First-principles data

| compound | space group | case | method | remark | result |
|---|---|---|---|---|---|
| TaAl3 | I4/mmm | D022 structure, in shear on (001) along [110], other stresses relaxed | r2SCAN | - | E_strain at shear strain γ = 1.4% 1.1 meV/atom; E_strain at shear strain γ = 3.5% 7.0 meV/atom; E_strain at shear strain γ = 7% 27.7 meV/atom; E_strain at shear strain γ = 10.5% 61.1 meV/atom; E_strain at shear strain γ = 14% 106.1 meV/atom; E_strain at shear strain γ = 17.5% 160.1 meV/atom |
| Mo3Si | Pm-3n | Cr3Si-type, uniaxial tension along [100], other stress components relaxed | r2SCAN | - | E_strain at tensile strain ε = 1% 1.9 meV/atom; E_strain at tensile strain ε = 2.5% 11.2 meV/atom; E_strain at tensile strain ε = 5% 41.9 meV/atom; E_strain at tensile strain ε = 7.5% 88.1 meV/atom; E_strain at tensile strain ε = 10% 146.3 meV/atom; E_strain at tensile strain ε = 12.5% 213.7 meV/atom |
| ZrB2 | P6/mmm | AlB2-type, uniaxial tension along [2-1-10], other stress components relaxed | r2SCAN | past the first instability in r2SCAN | E_strain at tensile strain ε = 12.5% 208.8 meV/atom; E_strain at tensile strain ε = 15% 285.0 meV/atom; E_strain at tensile strain ε = 17.5% 367.4 meV/atom; E_strain at tensile strain ε = 20% 454.0 meV/atom; E_strain at tensile strain ε = 22.5% 543.3 meV/atom; E_strain at tensile strain ε = 25% 633.8 meV/atom |
| Pt2Si | I4/mmm | under [001] uniaxial tensile stress | r2SCAN | past the first instability in r2SCAN | E_strain at tensile strain ε = 17.5% 210.6 meV/atom; E_strain at tensile strain ε = 20% 266.4 meV/atom; E_strain at tensile strain ε = 22.5% 326.5 meV/atom; E_strain at tensile strain ε = 25% 391.0 meV/atom; E_strain at tensile strain ε = 27.5% 459.4 meV/atom; E_strain at tensile strain ε = 30% 530.3 meV/atom |
| W | Pm-3n | A15 crystal, stretched in the [111] direction, cell otherwise free to relax | r2SCAN | - | E_strain at tensile strain ε = 15% 247.6 meV/atom; E_strain at tensile strain ε = 17.5% 317.7 meV/atom; E_strain at tensile strain ε = 20% 386.4 meV/atom; E_strain at tensile strain ε = 22.5% 453.0 meV/atom |
| BeSe | F-43m | under [111] uniaxial tensile stress | r2SCAN | - | E_strain at tensile strain ε = 13.8% 122.2 meV/atom; E_strain at tensile strain ε = 15% 138.3 meV/atom |
| Ru | Fm-3m | under [211] uniaxial tensile stress | r2SCAN | - | E_strain at tensile strain ε = 1% 2.0 meV/atom; E_strain at tensile strain ε = 2.5% 12.5 meV/atom; E_strain at tensile strain ε = 5% 47.4 meV/atom |
| GaP | F-43m | sheared along [-1-12] on (111), cell otherwise free to relax | r2SCAN | - | E_strain at shear strain γ = 21% 151.8 meV/atom; E_strain at shear strain γ = 24.5% 206.8 meV/atom; E_strain at shear strain γ = 28% 267.6 meV/atom; E_strain at shear strain γ = 30.2% 307.2 meV/atom; E_strain at shear strain γ = 31.5% 330.5 meV/atom; E_strain at shear strain γ = 33.2% 361.3 meV/atom |